* Zn8S5Se3 (P3m1, No. 156), +1% uniaxial strain parallel to [1-100]: PET-OMat-S (machine-learned potential) volume 21.6 Å³/atom